monoclinic Y₃Ga₄Al₂ [C2/m] by r2SCAN meta-GGA → Y 4d projected DOS at the Fermi level (states/eV per Y atom) 0.68, Ga 4s projected DOS at the Fermi level (states/eV per Ga atom) 0.012, Ga 4p projected DOS at the Fermi level (states/eV per Ga atom) 0.16, Al 3p projected DOS at the Fermi level (states/eV per Al atom) 0.21
Ba4Rh3O10 [P21/c] by r2SCAN meta-GGA → Ba 5d projected DOS at the Fermi level (states/eV per Ba atom) 0.037, Rh 4d projected DOS at the Fermi level (states/eV per Rh atom) 0.74, O 2p projected DOS at the Fermi level (states/eV per O atom) 0.19
Np2Tc3Ge4 [P21/c] by r2SCAN meta-GGA → Np 6d projected DOS at the Fermi level (states/eV per Np atom) 0.29, Np 5f projected DOS at the Fermi level (states/eV per Np atom) 0.70, Tc 4d projected DOS at the Fermi level (states/eV per Tc atom) 0.78, Ge 4s projected DOS at the Fermi level (states/eV per Ge atom) 0.013, Ge 4p projected DOS at the Fermi level (states/eV per Ge atom) 0.15
CaCoIn4 [Cmcm] by r2SCAN meta-GGA → Ca 3d projected DOS at the Fermi level (states/eV per Ca atom) 0.30, Co 3d projected DOS at the Fermi level (states/eV per Co atom) 0.86, In 5s projected DOS at the Fermi level (states/eV per In atom) 0.057, In 5p projected DOS at the Fermi level (states/eV per In atom) 0.29
orthorhombic YZr₂Ir₂In₃ [Amm2] by r2SCAN meta-GGA → Y 4d projected DOS at the Fermi level (states/eV per Y atom) 0.55, Zr 4d projected DOS at the Fermi level (states/eV per Zr atom) 0.67, Ir 5d projected DOS at the Fermi level (states/eV per Ir atom) 0.42, In 5s projected DOS at the Fermi level (states/eV per In atom) 0.028, In 5p projected DOS at the Fermi level (states/eV per In atom) 0.42
cubic LaY₆Se₈ [Fm-3m] by r2SCAN+rVV10 → La 5d projected DOS at the Fermi level (states/eV per La atom) 0.73, La 4f projected DOS at the Fermi level (states/eV per La atom) 0.076, Y 4d projected DOS at the Fermi level (states/eV per Y atom) 0.57, Se 4p projected DOS at the Fermi level (states/eV per Se atom) 0.067
monoclinic Pd₂Pt₃Sn₂ [C2/m] by r2SCAN meta-GGA → Pd 4d projected DOS at the Fermi level (states/eV per Pd atom) 0.33, Pt 5d projected DOS at the Fermi level (states/eV per Pt atom) 0.38, Sn 5s projected DOS at the Fermi level (states/eV per Sn atom) 0.068, Sn 5p projected DOS at the Fermi level (states/eV per Sn atom) 0.32
tetragonal LaAu₂Zn₆ [P4/mmm] by r2SCAN meta-GGA → La 5d projected DOS at the Fermi level (states/eV per La atom) 0.79, La 4f projected DOS at the Fermi level (states/eV per La atom) 0.11, Au 5d projected DOS at the Fermi level (states/eV per Au atom) 0.064, Zn 3d projected DOS at the Fermi level (states/eV per Zn atom) 0.005
cubic BaPd₄Bi₁₂ [Im-3] by r2SCAN+rVV10 → Ba 5d projected DOS at the Fermi level (states/eV per Ba atom) 0.40, Pd 4d projected DOS at the Fermi level (states/eV per Pd atom) 0.35, Bi 6s projected DOS at the Fermi level (states/eV per Bi atom) 0.079, Bi 6p projected DOS at the Fermi level (states/eV per Bi atom) 0.54
Ca3YPd4 [P4/mmm] by r2SCAN meta-GGA → Ca 3d projected DOS at the Fermi level (states/eV per Ca atom) 0.24, Y 4d projected DOS at the Fermi level (states/eV per Y atom) 0.57, Pd 4d projected DOS at the Fermi level (states/eV per Pd atom) 0.11
tetragonal LaNiCuP₂ [I-4m2] by r2SCAN meta-GGA → La 5d projected DOS at the Fermi level (states/eV per La atom) 0.42, La 4f projected DOS at the Fermi level (states/eV per La atom) 0.12, Ni 3d projected DOS at the Fermi level (states/eV per Ni atom) 0.67, Cu 3d projected DOS at the Fermi level (states/eV per Cu atom) 0.13, P 3p projected DOS at the Fermi level (states/eV per P atom) 0.41
Ag2InSnS4 [Pmn21] by r2SCAN+rVV10 → Ag 4d projected DOS at the Fermi level (states/eV per Ag atom) 0.023, In 5s projected DOS at the Fermi level (states/eV per In atom) 0.060, In 5p projected DOS at the Fermi level (states/eV per In atom) 0.11, Sn 5s projected DOS at the Fermi level (states/eV per Sn atom) 0.36, Sn 5p projected DOS at the Fermi level (states/eV per Sn atom) 0.13, S 3p projected DOS at the Fermi level (states/eV per S atom) 0.17
monoclinic V₃Mo₆Cr₂ [C2/m] by r2SCAN meta-GGA → V 3d projected DOS at the Fermi level (states/eV per V atom) 0.74, Mo 4d projected DOS at the Fermi level (states/eV per Mo atom) 0.37, Cr 3d projected DOS at the Fermi level (states/eV per Cr atom) 0.41
Pd8AgSi2 [Immm] by r2SCAN meta-GGA → Pd 4d projected DOS at the Fermi level (states/eV per Pd atom) 0.27, Ag 4d projected DOS at the Fermi level (states/eV per Ag atom) 0.12, Si 3p projected DOS at the Fermi level (states/eV per Si atom) 0.35
CaAu10Sn [Pmmm] by r2SCAN meta-GGA → Ca 3d projected DOS at the Fermi level (states/eV per Ca atom) 0.24, Au 5d projected DOS at the Fermi level (states/eV per Au atom) 0.11, Sn 5s projected DOS at the Fermi level (states/eV per Sn atom) 0.060, Sn 5p projected DOS at the Fermi level (states/eV per Sn atom) 1.23
orthorhombic Y₃Au₂Ga₃ [Cmcm] by r2SCAN meta-GGA → Y 4d projected DOS at the Fermi level (states/eV per Y atom) 0.60, Au 5d projected DOS at the Fermi level (states/eV per Au atom) 0.086, Ga 4s projected DOS at the Fermi level (states/eV per Ga atom) 0.017, Ga 4p projected DOS at the Fermi level (states/eV per Ga atom) 0.37